Simulation summary

Task: estimate the r2SCANh result for rhombohedral CaHgO₂ (R-3m).
Answer: formation energy -1.91 eV/atom